- low-density a-InGaZnO4 model with ρ = 5.53 g·cm⁻³, Zn atom (bonded to 4 O; to 5 O without the defect; 2.57 Å from the defect) at an O vacancy (charge +2; the missing O was bonded to 1 Ga and 3 Zn; nearest metals Ga at 2.3 Å, Zn at 2.6 Å, Zn at 3.1 Å, Zn at 3.5 Å and Ga at 3.6 Å): LAK on r2SCAN geometries (remark: such values missed their lab check; a learned potential made the glass) quadrupole coupling C_Q of ⁶⁷Zn 40.9 MHz
- wurtzite aluminum nitride, V_N-O_N associate, charge -1, spin 1/2, about Cs symmetry, nucleus: Al with 4 N at 1.88 to 1.91 Å, 3.44 Å from the atom with the most spin, mean of 2 alike: PBEsol on HSE06 geometries net spin on the atom (in its Voronoi cell) 0.006 electrons
- bare W(110) versus amorphous SiO2 with 4.1 OH per nm², initial uptake of HfCl4 after the inhibitor isopropanol (100 Pa; a full layer wherever it stays), precursor at 10 Pa: transition-state theory on rev-vdW-DF2//r2SCAN+rVV10 (no better than guessing on published processes) (remark: this method missed its lab check on sticking probabilities; first steps on ideal surfaces, not a film's selectivity; one patch of a glass that a learned potential made; the limits are for a further step that takes 1 s or no time; the slab has a lower form; this approach missed its lab check on selectivity; uptake on SiO2 is rough; uptake on W(110) is rough) lower limit of log10 of the uptake rate on W(110) over that on SiO2 (350 °C) -11.6, upper limit of log10 of the uptake rate on W(110) over that on SiO2 (350 °C) -10.3
- amorphous SiO2 with 4.1 OH per nm², reaction O-H* + (O)2Zr(C5H5)(NMe2)* → (O)3Zr(C5H5)* + HNMe2 (later ligand exchange; following O-H* + ZrCp(NMe2)3 → O-Zr(C5H5)(NMe2)2* + HNMe2 and then O-H* + O-Zr(C5H5)(NMe2)2* → (O)2Zr(C5H5)(NMe2)* + HNMe2; the grafted Zr is bonded to two O of the surface), 1.45 nm² cell: HSE06-D3(BJ)//r2SCAN+rVV10 (remark: not checked against measurements; may be largely strain; one patch of a glass that a learned potential made) reaction energy (to the separated products) 0.33 eV, reaction energy (to the adsorbed products, before desorption) -0.22 eV, desorption energy of the gaseous product 0.55 eV